Simulation summary

r²SCAN+rVV10 gives Cu2SnO2 (C2/c) a conduction-band effective mass of 0.31 m₀.